First-principles data

Compound  Space group  Case  Theory  Remark  Result
amorphous InGaZnO4 of low density (5.53 g/cm³)  -  In atom (bonded to 5 O; to 6 O without the defect; 2.43 Å from the defect) at an O vacancy holding two H (charge 0; as two H on metals; the missing O was bonded to 3 In and 1 Ga; nearest metals Ga at 1.9 Å, In at 2.3 Å, In at 2.4 Å, In at 2.8 Å and Zn at 3.3 Å)  LAK on r2SCAN geometries  such values missed their lab check, which had only other elements; a learned potential made the glass; includes a lasting rearrangement of the glass  ¹¹⁵In nuclear quadrupole coupling constant (C_Q) -260 MHz
hafnon (hafnium orthosilicate)  -  V_Hf-Si_Hf pair, charge -4, C2 symmetry, local vibrational mode: the 2nd highest of 3 found about its light atoms, in a phonon gap  r2SCAN  -  normalized kinetic energy distribution (KED) weight of the Si atom contributing 4th most to the mode out of 4 nearby 0.06; proportion of the vibrational mode's kinetic energy carried by an O neighbour 1.67 Å away from the Si of the defect (greater share of 2 such neighbours) 0.04; fraction of the mode's kinetic energy on an O atom 1.67 Å from the defect's Si (smaller fraction of 2 such atoms) 0.04; tilt of the defect Si atom's oscillation direction away from the c-axis 90 °
transition state of the gas-phase reaction Mo(MeCp)(CO)(NO) + C6H5OH → MoH(OC6H5)(MeCp)(CO)(NO)  -  singlet path; second reactant: a molecular model of a phenolic hydroxyl; surface modeled: an oxidised carbon mask, or a resist  ωB97X-D3(BJ)  -  imaginary frequency ν‡ (absolute value) 1349 cm^-1; C–H distance for the extra bond between the two reactants 1.72 Å; C-H Mayer bond order (extra bond between the reactants) 0.21; Hirshfeld fragment charge (first reactant) 0.15 e
reaction CH3OH* → CH3* + OH* on Ru(0001) precovered with 1.3 cod per nm²  -  1.59 nm² cell, cod: 1,5-cyclooctadiene  rev-vdW-DF2  -  C-O bond length in the transition state (breaking bond) 2.20 Å; imaginary frequency of the transition state (magnitude, rigid slab) 384 cm^-1; net Bader charge of the adsorbate at the transition state -0.40 e; ZPE correction to Ea,fwd -0.17 eV
near-interface C_O plus H in an a-Al₂O₃/a-InGaZnO₄ stack  -  a-InGaZnO₄ side of interface 1, d = 1.2 Å  HISS  one site in one model; shallow levels aren't counted; the passivant doesn't stay bonded at the defect; includes a wider rearrangement of the stack; its depth differs with its charge  preferred charge state for a Fermi level at the valence band top of amorphous InGaZnO₄ 7 e; stable charge state with the Fermi level at the conduction band minimum of a-InGaZnO₄ 5 e
amorphous ternary oxide containing indium and zinc in a mole ratio of 1 to 5  -  O atom (of a hydroxyl; neighbours Zn at 1.91 Å (which has 4 O), Zn at 1.94 Å (4 O), Zn at 2.13 Å (5 O); H at 0.994 Å; 0.99 Å from the defect) at interstitial H (charge -1; as a hydroxyl; nearest metals Zn at 2.0 Å, Zn at 2.3 Å, Zn at 2.5 Å, Zn at 2.5 Å and Zn at 2.8 Å)  HSE06 on r2SCAN geometries  such values missed their lab check; a learned potential made the glass; it may ionize in a larger cell; metals trap two of the electrons, and in HSE06 such forms are almost never as stable as charge +1; the sign means little, as η is near 1  ¹⁷O quadrupole coupling constant (C_Q) -4.65 MHz; asymmetry parameter η of the electric field gradient tensor 0.91
diamond (carbon)  -  O_C-Be_C pair, spin magnetic moments of 1 and 0 μB in charge states -1 and -2, respectively  r2SCAN + one-dimensional multiphonon theory with HSE06 coupling  such values missed their lab check badly, and real capture can be far faster  direct MPE electron capture cross section at 300 K (initial charge -1) 1.3e-18 cm²
isolated Cd atom on defective free-standing ML 1H-MoTe₂ (one V_Te, upper Te sublayer)  -  adsorption minimum, atom coming from beneath the sheet  r2SCAN+rVV10  this method missed its lab check  height above the mid-plane of the sheet -4.82 Å
amorphous HfO₂ with a surface OH density of 6.7 nm⁻²  -  band of the O-H stretch of hydrogen-bonded OH bonded to two Hf (the lower in wavenumber of 2 such; one mode per cell) at the reacting site after the step O-HfCl3* + H2O → O-HfCl2(OH)* + HCl (earlier: HfCl4 binds at O-H and loses Cl as HCl), cell covering 1.2 square nanometres  r2SCAN+rVV10  not checked against measurements; one small patch, and a learned potential made the glass; the product may have lower forms  IR band intensity per simulation cell (electric field along the surface normal) 290 km/mol
H interstitial near the Al₂O₃–Ge(001) interface  -  2.2 Å into the amorphous Al2O3 from interface 2, the lower (001) face of Ge against Al2O3, bonded to 1 O at charge +1, bonded to 1 O at charge -1  TASK  one site in one model; the H stays a proton, with its electrons on the stack's own atoms; the same calculation in HSE06 missed its lab check  U_eff (q = 0) -1.50 eV
SiH₃SiHSiH₃* dissociation into SiH₃SiH* + SiH₃* on the silicon-terminated (210) surface of TiSi (b < c < a setting)  -  -  r2SCAN+rVV10//rev-vdW-DF2  not checked against measurements; an adsorbate has partly split  ΔrE for separately adsorbed species 0.22 eV
In-Ga-Zn oxide (amorphous, 2:1:3 metal atomic ratio)  -  O atom (bonded to 1 In, 1 Ga and 2 Zn; 3.45 Å from the defect) at an O vacancy (charge 0; the missing O was bonded to 2 In and 1 Zn; nearest metals In at 1.7 Å, In at 2.2 Å, Zn at 2.4 Å, In at 3.0 Å and In at 3.1 Å)  r2SCAN  not checked against measurements; a learned potential made the glass; with the core hole its sign may differ  initial-state O 1s core-level binding energy shift relative to the O average in the defect-free film 0.38 eV; defect-induced initial-state shift in the O 1s binding energy of the same atom -0.19 eV
HBr on a β-Si₃N₄(101̄0) substrate with NH₂ and NH areal densities of 4.5 and 4.5 nm⁻², respectively  -  intact molecule, surface coverage 0.76 nm^-2  r2SCAN+rVV10  at best metastable, as a reacted form is lower in r2SCAN+rVV10  energy cost of deforming the surface to its adsorbed geometry 0.03 eV; adsorbate distortion energy 0.00 eV; interaction energy between the deformed adsorbate and the deformed surface -0.30 eV; Ec^nl contribution to E_ads -0.16 eV; ΔZPE_ads 0.04 eV; highest harmonic wavenumber of the adsorbate 2569 cm^-1
amorphous In-Ga-Zn oxide (In:Ga:Zn = 3:2:1)  -  O atom (bonded to 1 In, 1 Ga and 1 Zn; 2.33 Å from the defect) at interstitial H (charge +1; as a hydroxyl; nearest metals Zn at 2.3 Å, In at 2.4 Å, In at 2.6 Å, In at 2.7 Å and In at 3.5 Å)  r2SCAN  such values missed their lab check; a learned potential made the glass  ¹⁷O quadrupole coupling constant (C_Q) 4.87 MHz; asymmetry parameter η of the electric field gradient tensor 0.25
monoclinic zirconium dioxide  P2₁/c  Ti_Zr-C_O pair, charge -1, spin 1/2, on the O site with 4 Zr at a mean 2.21 Å, about C1 symmetry, nucleus: Zr with 6 O at 2.04 to 2.30 Å and 1 C at 2.35 Å, 2.35 Å from the atom with the most spin  DD-PBE0 on HSE06 geometries  not checked against measurements; this charge is never the stable one  ⁹¹Zr quadrupole coupling constant CQ -22.5 MHz
bare, unpassivated (110) InP  -  surface In atom (bonded to 3 P, and to O of the adsorbate; 2.6 Å below the adsorbate-free surface's top heavy atom) beside reacted RuO4 (split into O3Ru (on In and P) and O (on In and P)), surface coverage 0.68 nm⁻²  PBEsol ΔSCF on r2SCAN+rVV10 geometries  its lab check passed, but had no case like this; other products may be lower  In 3d5/2 binding energy shift relative to the substrate peak 0.19 eV
H atom transfer from adsorbed HCO to the Al-terminated Ni₂Al₃(101̄1) surface, leaving CO*  -  -  RPBE//rev-vdW-DF2  not checked against measurements  ΔrE for separately adsorbed species 0.95 eV
alpha-quartz silicon dioxide  P3₂21  Sn_Si-S_O pair, charge +3, spin 1/2, about C1 symmetry, nucleus: Sn with 3 O at 1.91 to 2.24 Å and 1 Si at 2.62 Å, part of the defect, 3.54 Å from the atom with the most spin  DD-PBE0 on HSE06 geometries  the isotropic part lacks core polarization  isotropic component of the tin-119 hyperfine tensor 0.94 MHz; A_dip(¹¹⁹Sn) (A∥ = A_iso + 2A_dip) -1.53 MHz
amorphous ternary oxide containing indium and gallium in a mole ratio of 1 to 5  -  Ga atom (bonded to 6 O; to 5 O without the defect; 2.57 Å from the defect) at an O vacancy (charge +2; the missing O was bonded to 1 In and 2 Ga; nearest metals In at 1.9 Å, Ga at 2.0 Å, Ga at 2.6 Å, Ga at 2.7 Å and In at 3.3 Å)  r2SCAN  such values missed their lab check; a learned potential made the glass; includes a lasting rearrangement of the glass  gallium-71 quadrupolar coupling C_Q -11.3 MHz; asymmetry parameter η of the electric field gradient tensor 0.12
gas-phase reaction ScH₂Br + H₂ → ScH₃ + HBr  -  -  ωB97M-V//ωB97X-D3(BJ)  this method missed its lab check on transition metals' reaction enthalpies  enthalpy change from reactants to products at 298 K 215.3 kJ mol⁻¹; ΔG of reaction at 100 °C and 1 bar 211.7 kJ mol⁻¹; ΔG of reaction at 200 °C and 1 bar 211.0 kJ mol⁻¹; ΔG of reaction at 300 °C and 1 bar 210.5 kJ mol⁻¹; ΔG of reaction at 400 °C and 1 bar 210.1 kJ mol⁻¹
wurtzite AlN  P63mc  Os on Al's site, net spin 2 μB at charge +3 and 1 μB at charge +2  r2SCAN  such energies were too low in their lab check  vertical emission energy for radiative capture of an electron by the defect in charge state +3 4.11 eV; Franck-Condon photoionization energy for hole release from charge +3 0.80 eV
an O vacancy near the interface of SiO2 on Si(001) (model 3)  -  0.9 Å into the Si from interface 1, total charge 0, reaction: among the atoms of Si-Si + NH3, a step that breaks N-H and forms Si-H  HSE06  one path at one site in one model; not checked against measurements  reaction energy (negative = exothermic) -0.33 eV
unpassivated clean GaAs(110) surface  -  reaction Ga(CH3)3(g) → Ga(CH3)2* + CH3* (dissociative adsorption; Ga(CH3)2 goes to the As atom and CH3 to the Al atom) at two bonded surface atoms (bare Al and bare As), cell cross-section 1.35 nm² parallel to the surface  r2SCAN+rVV10  this method missed its lab check on barriers; no saddle was found  activation barrier relative to the start of the reaction pathway 0.00 eV
amorphous In-Ga-Zn oxide (In:Ga:Zn = 1:3:6)  -  O atom (neighbours Zn at 1.93 Å (which has 4 O), Zn at 1.96 Å (4 O), Zn at 1.99 Å (4 O), Zn at 2.04 Å (4 O)), defect-free, quenched sample 6  HSE06 ΔSCF on r2SCAN geometries  not checked against measurements; a learned potential made the glass  O 1s XPS binding energy shift vs. the mean over O atoms in the defect-free film 0.08 eV
SiCl4 adsorbed on Si-terminated tetragonal MoSi2(112) precovered with 2.4 (CH3)3CN per nm²  -  1.65 nm² cell  rev-vdW-DF2  this method missed its lab check on clean surfaces  chemisorption or physisorption energy (negative if bound) -0.40 eV
bare anatase TiO2(101)  -  ordered monolayer of the phosphonic acid C6H6F9O3P (R-PO(OH)2 → RPO3H* + H*, R = 1H,1H,2H,2H-perfluorohexyl, H* on a surface anion)  optB88-vdW on rev-vdW-DF2 geometries  not checked against measurements; a small difference, which magnifies errors  incremental reaction energy per added molecule (2.07 → 2.58 nm⁻², negative if exothermic) -3.4 eV; incremental reaction energy per added molecule (2.58 → 3.45 nm⁻², negative if exothermic) -2.9 eV
MgAl2O4 spinel  Fd-3m  Ru on Mg's site, in the growth that favours it most, with chemical potentials relative to the elements of 0 eV for Ru and -4.45 eV for Mg  r2SCAN with HSE06 band edges  not checked against measurements  ΔEf(q = +2) with the Fermi energy at the VBM -2.87 eV; ΔEf(q = +1) with the Fermi energy at the VBM -0.43 eV; ΔEf(q = 0) with the Fermi energy at the VBM 3.18 eV; ΔEf(q = -1) with the Fermi energy at the VBM 8.69 eV; ΔEf(q = -2) with the Fermi energy at the VBM 15.84 eV; defect formation energy at mid-gap 3.16 eV
gallium antimonide  -  W_Ga, q = +1, 2 unpaired spins  r2SCAN  -  isotropic on-site force constant of W 13.9 eV/Å²
Cl substituting for Ti at the coincidence interface of C54 TiSi2(001) with N-terminated wurtzite AlN(000-1)  -  one solute atom per 0.79 nm², matched at 4:9 surface cells, rotated by 0.1°, AlN strained by 2.5% and 1.9%, with a the shortest axis and c the longest  PBEsol  the same calculation in r2SCAN missed its lab check; an idealized interface, with no sites tried inside the AlN; may depend strongly on the coverage; the conductor would break within itself first; the fracture surfaces are metastable  Rice-Wang strengthening energy per solute atom (positive = strengthening, negative = embrittling), solute remaining on the TiSi₂ surface -4.05 eV
H out-diffusion at Al-terminated Al₃Ti(110)  -  H coverage 10.0 nm⁻² (7 per cell), least strongly bound atom, lowest-energy site at depth 2.15–5 Å → lowest-energy subsurface site at depth ≤ 2.15 Å, others stay on the surface  rev-vdW-DF2  not checked against measurements  overall energy barrier without zero-point correction 0.95 eV; ΔE_ZPE (transition state minus initial state) -0.01 eV; pre-exponential factor k0 of the rate coefficient at 300 °C 8.3e+12 s⁻¹
bromine-passivated Ge(100)-2×1 surface with one bromine atom on each dimer atom  -  etch step (*Ge)GeBr3 + HCl(g) → *GeH + GeBr3Cl(g) (HCl breaking the last Ge-Ge back bond; once the site has reacted with 2 Br2), computational cell spanning 1.28 nm² in the surface plane  rev-vdW-DF2//r2SCAN+rVV10  r2SCAN+rVV10 missed its lab check on barriers; a barrierless path may exist; a higher saddle may lie on the way; includes the strain of a crowded layer; may include the relief of strain in an etched pit; other bonds change too; the saddle covers only a later part of the step; the saddle covers only part of the step  Ea,rev (from adsorbed products) 1.81 eV
(Mg, Ge) co-doped layered hexagonal AlN with 12.5% Mg and 12.5% Ge on the cation sites, layers held flat  -  fully relaxed, single Al₃₆Mg₆Ge₆N₄₈ SQS  r2SCAN  not checked against measurements  ΔE vs. wurtzite (B4) 243.6 meV per formula unit